First-principles data

| Compound | Case | Method | Remark | Result |
|---|---|---|---|---|
| amorphous InGaZnO_x (In/Ga/Zn molar ratio 1/4/1) | Zn atom (bonded to 4 O; 3.14 Å from the defect) at an O vacancy (charge 0; the missing O was bonded to 3 Ga; nearest metals Ga at 1.2 Å, Ga at 1.7 Å, Ga at 3.0 Å, Zn at 3.1 Å and Ga at 3.5 Å) | r2SCAN meta-GGA | not checked against measurements; a learned potential made the glass; with the core hole its sign may differ | Zn 1s binding energy shift in the initial-state approximation, relative to the Zn mean in the pristine film -0.19 eV; Zn 1s binding energy shift without final-state effects, relative to the same atom in the absence of the defect -0.04 eV |
| amorphous Ga-Zn oxide (Ga:Zn = 5:1) | Zn atom (neighbours O at 1.92, 2.00, 2.04 and 2.12 Å; nearest metal Ga at 3.08 Å; 2.84 Å from the defect) at interstitial H (charge +1; as a hydroxyl; nearest metals Ga at 2.3 Å, Zn at 2.4 Å, Zn at 2.8 Å, Ga at 3.0 Å and Ga at 3.3 Å) | r2SCAN meta-GGA | not checked against measurements; a learned potential made the glass; without the cell's charged background, about 0.2 eV higher per unit of positive charge; with the core hole its sign may differ | Zn 1s binding energy shift in the initial-state approximation, relative to the Zn mean in the pristine film 0.67 eV; Zn 1s binding energy shift without final-state effects, relative to the same atom in the absence of the defect 0.59 eV |
| amorphous In-Zn oxide (In:Zn = 2:1) | Zn atom (bonded to 4 O; 3.84 Å from the defect) at interstitial H (charge +1; as a hydroxyl; nearest metals Zn at 2.4 Å, In at 2.5 Å, Zn at 2.5 Å, In at 2.9 Å and Zn at 3.1 Å) | r2SCAN meta-GGA | not checked against measurements; a learned potential made the glass; without the cell's charged background, about 0.2 eV higher per unit of positive charge; with the core hole its sign may differ | Zn 1s binding energy shift in the initial-state approximation, relative to the Zn mean in the pristine film 0.45 eV; Zn 1s binding energy shift without final-state effects, relative to the same atom in the absence of the defect 0.04 eV |
| amorphous Ga-Zn oxide (Ga:Zn = 1:5) | Zn atom (with a share of the trapped electrons; neighbours O at 2.03, 2.04 and 2.13 Å; nearest metal Zn at 2.61 Å; 2.01 Å from the defect) at an O vacancy holding one H (charge -1; as H on metal; the missing O was bonded to 4 Zn; nearest metals Zn at 1.9 Å, Zn at 2.0 Å, Zn at 2.1 Å, Zn at 2.2 Å and Zn at 3.4 Å) | r2SCAN meta-GGA | not checked against measurements; a learned potential made the glass; it may ionize in a larger cell; metals trap two of the electrons, and in HSE06 such forms are almost never as stable as charge +1; without the cell's charged background, about 0.2 eV higher per unit of positive charge; with the core hole its sign may differ | Zn 1s binding energy shift in the initial-state approximation, relative to the Zn mean in the pristine film 0.39 eV; Zn 1s binding energy shift without final-state effects, relative to the same atom in the absence of the defect 0.46 eV |
| amorphous InGaZnO_x (In/Ga/Zn molar ratio 1/3/2) | Zn atom (bonded to 5 O; 3.62 Å from the defect) at an O vacancy holding two H (charge +2; as one H on metal and a hydroxyl; the missing O was bonded to 2 Ga and 2 Zn; nearest metals Zn at 1.5 Å, Ga at 1.9 Å, Zn at 2.2 Å, Ga at 2.3 Å and Ga at 3.3 Å) | r2SCAN meta-GGA | not checked against measurements; a learned potential made the glass; without the cell's charged background, about 0.2 eV higher per unit of positive charge; with the core hole its sign may differ | Zn 1s binding energy shift in the initial-state approximation, relative to the Zn mean in the pristine film -0.24 eV; Zn 1s binding energy shift without final-state effects, relative to the same atom in the absence of the defect -0.21 eV |
| amorphous InGaZnO_x (In/Ga/Zn molar ratio 1/1/2) | Zn atom (bonded to 4 O; 2.45 Å from the defect) at two interstitial H from a split H2 (charge 0; as one H on metal and a hydroxyl; the metals nearest to either H are Zn at 1.6 Å, Zn at 2.5 Å, In at 2.6 Å, In at 2.6 Å and In at 2.8 Å) | r2SCAN meta-GGA | not checked against measurements; a learned potential made the glass; with the core hole its sign may differ | Zn 1s binding energy shift in the initial-state approximation, relative to the Zn mean in the pristine film -0.01 eV; Zn 1s binding energy shift without final-state effects, relative to the same atom in the absence of the defect 0.24 eV |
| a-InZnO (In:Zn = 1:2) | Zn atom (bonded to 4 O; 3.74 Å from the defect) at an O vacancy holding two H (charge 0; as two H on metals; the missing O was bonded to 1 In and 3 Zn; nearest metals Zn at 1.9 Å, Zn at 2.0 Å, In at 2.1 Å, Zn at 2.7 Å and Zn at 2.9 Å) | r2SCAN meta-GGA | not checked against measurements; a learned potential made the glass; with the core hole its sign may differ | Zn 1s binding energy shift in the initial-state approximation, relative to the Zn mean in the pristine film 0.04 eV; Zn 1s binding energy shift without final-state effects, relative to the same atom in the absence of the defect 0.01 eV |
| amorphous In-Ga-Zn oxide (In:Ga:Zn = 2:1:3) | Zn atom (bonded to 4 O; to 5 O without the defect; 2.28 Å from the defect) at an O vacancy holding two H (charge +2; as one H on metal and a hydroxyl; the missing O was bonded to 3 In and 1 Zn; nearest metals In at 2.0 Å, Zn at 2.3 Å, In at 2.4 Å, In at 2.8 Å and Zn at 2.8 Å) | r2SCAN meta-GGA | not checked against measurements; a learned potential made the glass; without the cell's charged background, about 0.2 eV higher per unit of positive charge; with the core hole its sign may differ | Zn 1s binding energy shift in the initial-state approximation, relative to the Zn mean in the pristine film 0.34 eV; Zn 1s binding energy shift without final-state effects, relative to the same atom in the absence of the defect 0.54 eV |
| amorphous In-Ga-Zn oxide (In:Ga:Zn = 1:3:6) | Zn atom (bonded to 4 O; 3.72 Å from the defect) at interstitial H (charge -1; as H on metal; nearest metals Ga at 1.6 Å, Ga at 2.0 Å, Ga at 2.9 Å, In at 3.0 Å and Zn at 3.3 Å) | r2SCAN meta-GGA | not checked against measurements; a learned potential made the glass; usually not the lowest form at this charge; without the cell's charged background, about 0.2 eV higher per unit of positive charge; with the core hole its sign may differ | Zn 1s binding energy shift in the initial-state approximation, relative to the Zn mean in the pristine film -0.04 eV; Zn 1s binding energy shift without final-state effects, relative to the same atom in the absence of the defect -0.27 eV |
| amorphous In-Zn oxide (In:Zn = 1:5) | Zn atom (bonded to 4 O; 3.57 Å from the defect) at an O vacancy (charge 0; the missing O was bonded to 4 Zn; nearest metals Zn at 1.7 Å, Zn at 1.8 Å, Zn at 1.9 Å, Zn at 2.1 Å and Zn at 3.2 Å) | r2SCAN meta-GGA | not checked against measurements; a learned potential made the glass; it may ionize in a larger cell; with the core hole its sign may differ | Zn 1s binding energy shift in the initial-state approximation, relative to the Zn mean in the pristine film -0.07 eV; Zn 1s binding energy shift without final-state effects, relative to the same atom in the absence of the defect 0.06 eV |
| a-GaZnO (Ga:Zn = 1:2) | Zn atom (bonded to 4 O; 3.92 Å from the defect) at an O vacancy holding one H (charge +1; as H on metal; the missing O was bonded to 1 Ga and 2 Zn; nearest metals Ga at 1.7 Å, Zn at 1.9 Å, Zn at 3.3 Å, Zn at 3.3 Å and Ga at 3.3 Å) | r2SCAN meta-GGA | not checked against measurements; a learned potential made the glass; without the cell's charged background, about 0.2 eV higher per unit of positive charge; with the core hole its sign may differ | Zn 1s binding energy shift in the initial-state approximation, relative to the Zn mean in the pristine film -0.27 eV; Zn 1s binding energy shift without final-state effects, relative to the same atom in the absence of the defect -0.05 eV |
| a-InZnO (In:Zn = 1:1) | Zn atom (neighbours O at 1.91, 1.95 and 1.99 Å; H at 1.64 Å; nearest metal Zn at 2.62 Å; 1.64 Å from the defect) at interstitial H (charge -1; as H on metal; nearest metals Zn at 1.6 Å, Zn at 1.7 Å, In at 3.3 Å, Zn at 3.5 Å and In at 3.6 Å) | r2SCAN meta-GGA | not checked against measurements; a learned potential made the glass; usually not the lowest form at this charge; without the cell's charged background, about 0.2 eV higher per unit of positive charge; with the core hole its sign may differ | Zn 1s binding energy shift in the initial-state approximation, relative to the Zn mean in the pristine film -0.04 eV; Zn 1s binding energy shift without final-state effects, relative to the same atom in the absence of the defect 0.26 eV |
| a-InZnO (In:Zn = 1:3) | Zn atom (bonded to 4 O; 3.85 Å from the defect) at interstitial H (charge -1; as H on metal; nearest metals Zn at 1.6 Å, Zn at 1.7 Å, Zn at 2.8 Å, Zn at 3.1 Å and Zn at 3.2 Å) | r2SCAN meta-GGA | not checked against measurements; a learned potential made the glass; usually not the lowest form at this charge; includes a lasting rearrangement of the glass; without the cell's charged background, about 0.2 eV higher per unit of positive charge; with the core hole its sign may differ | Zn 1s binding energy shift in the initial-state approximation, relative to the Zn mean in the pristine film -0.16 eV; Zn 1s binding energy shift without final-state effects, relative to the same atom in the absence of the defect -0.36 eV |
| amorphous InGaZnO_x (In/Ga/Zn molar ratio 5/1/3) | Zn atom (neighbours O at 1.99, 2.01, 2.08, 2.11 and 2.20 Å; nearest metal Zn at 2.86 Å), defect-free, quenched sample 5 | r2SCAN meta-GGA | not checked against measurements; a learned potential made the glass | Zn 1s binding energy shift in the initial-state approximation, relative to the Zn mean in the pristine film -0.21 eV |
| amorphous InGaZnO_x (In/Ga/Zn molar ratio 1/1/4) | Zn atom (bonded to 4 O; 3.40 Å from the defect) at an O vacancy (charge +2; the missing O was bonded to 1 In and 2 Zn; nearest metals Zn at 1.9 Å, Zn at 2.2 Å, Zn at 2.6 Å, In at 3.0 Å and In at 3.4 Å) | r2SCAN meta-GGA | not checked against measurements; a learned potential made the glass; without the cell's charged background, about 0.2 eV higher per unit of positive charge; with the core hole its sign may differ | Zn 1s binding energy shift in the initial-state approximation, relative to the Zn mean in the pristine film -0.23 eV; Zn 1s binding energy shift without final-state effects, relative to the same atom in the absence of the defect 0.25 eV |
| amorphous Ga-Zn oxide (Ga:Zn = 2:1) | Zn atom (bonded to 4 O; 2.09 Å from the defect) at an O vacancy with one H 3.5 Å away (charge -1; as H on metal; the missing O was bonded to 2 Ga and 1 Zn; the metals nearest to the vacant site are Ga at 1.3 Å, Ga at 1.8 Å, Zn at 2.1 Å, Ga at 3.2 Å and Ga at 3.5 Å) | r2SCAN meta-GGA | not checked against measurements; a learned potential made the glass; metals trap two of the electrons; without the cell's charged background, about 0.2 eV higher per unit of positive charge; with the core hole its sign may differ | Zn 1s binding energy shift in the initial-state approximation, relative to the Zn mean in the pristine film -0.53 eV; Zn 1s binding energy shift without final-state effects, relative to the same atom in the absence of the defect -0.53 eV |